| formula | case | method | net spin on all the Mn atoms [electrons] | net spin on all the O atoms [electrons] | net spin on all the Zr atoms [electrons] |
|---|---|---|---|---|---|
| m-zirconium(IV) oxide | Mn substituting for Zr (MnZr), -1 charge state, S = 2, near-C1 symmetry | PBEsol on HSE06 geometries | 3.67 | 0.25 | 0.08 |